Within rVV10, rock-salt yttrium nitride in Fm$\bar{3}$m, #225 (+2.4% shear, axes [001] and [110]) is found to have a lowest q = 0 optical phonon frequency ν$_{opt}$ (minus sign if imaginary) of 179.4 cm^-1. Within r2SCAN, MgCa$_2$PAs in Cmc2$_1$, #36 is found to have a lattice parameter a of 4.219 Å, a lattice constant b of 15.95 Å, a c of 7.285 Å, a theoretical density of 2.851 g/cc, an average nearest-neighbor distance of 2.708 Å and a minimum distance from Mg to its nearest neighbors of 2.526 Å.